{"compound": "gas-phase reaction SiH2Br2 → SiHBr + HBr", "method": "ωB97M-V", "magnitude of the transition state's imaginary frequency [cm-1]": 718, "Si-H distance in the transition state (breaking bond) [Å]": 1.708, "Si-Br distance in the transition state (breaking bond) [Å]": 2.721, "Br-H distance in the transition state (forming bond) [Å]": 1.630}
{"compound": "gas-phase reaction AlH3 + H2O → AlH2(OH) + H2", "method": "PBE0-D3(BJ)", "magnitude of the transition state's imaginary frequency [cm-1]": 1252, "O-H distance in the transition state (breaking bond) [Å]": 1.229, "Al-H distance in the transition state (breaking bond) [Å]": 1.771, "H-H distance in the transition state (forming bond) [Å]": 1.064, "Al-O distance in the transition state (forming bond) [Å]": 1.872}
{"compound": "the gas-phase reaction Mn(EtCp)2 + H2O → Mn(EtCp)(OH) + EtCpH", "method": "PBE0-D3(BJ)", "remark": "a ground state's spin is unsure", "magnitude of the transition state's imaginary frequency [cm-1]": 1126, "O-H distance in the transition state (breaking bond) [Å]": 1.300, "Mn-C distance in the transition state (breaking bond) [Å]": 2.940, "C-H distance in the transition state (forming bond) [Å]": 1.305, "Mn-O distance in the transition state (forming bond) [Å]": 1.925}
{"compound": "the gas-phase reaction SeHF → Se + HF", "method": "PBE0-D3(BJ)", "magnitude of the transition state's imaginary frequency [cm-1]": 1432, "Se-H distance in the transition state (breaking bond) [Å]": 1.604, "Se-F distance in the transition state (breaking bond) [Å]": 2.063, "F-H distance in the transition state (forming bond) [Å]": 1.239}
{"compound": "gas-phase reaction HfCl3(OEt) → HfHCl3 + MeCHO", "method": "PBE0-D3(BJ)", "magnitude of the transition state's imaginary frequency [cm-1]": 102, "C-H distance in the transition state (breaking bond) [Å]": 2.306, "Hf-O distance in the transition state (breaking bond) [Å]": 2.233, "Hf-H distance in the transition state (forming bond) [Å]": 1.857}
{"compound": "gas-phase reaction PdCp(allyl) + HF → Pd(allyl)F + CpH", "method": "PBE0-D3(BJ)", "magnitude of the transition state's imaginary frequency [cm-1]": 878, "F-H distance in the transition state (breaking bond) [Å]": 1.182, "Pd-C distance in the transition state (breaking bond) [Å]": 3.070, "C-H distance in the transition state (forming bond) [Å]": 1.368, "Pd-F distance in the transition state (forming bond) [Å]": 2.101}
{"compound": "the gas-phase reaction Ta(NtBu)(NEtMe)3 → Ta(NtBu)H(NEtMe)2 + MeN=CHMe", "method": "PBE0-D3(BJ)", "magnitude of the transition state's imaginary frequency [cm-1]": 158, "C-H distance in the transition state (breaking bond) [Å]": 1.903, "Ta-N distance in the transition state (breaking bond) [Å]": 2.362, "Ta-H distance in the transition state (forming bond) [Å]": 1.853}
{"compound": "the gas-phase reaction CH2C(OH)CHCO → CH2CCCO + H2O", "method": "PBE0-D3(BJ)", "magnitude of the transition state's imaginary frequency [cm-1]": 1195, "C-H distance in the transition state (breaking bond) [Å]": 1.564, "C-O distance in the transition state (breaking bond) [Å]": 1.537, "O-H distance in the transition state (forming bond) [Å]": 1.12}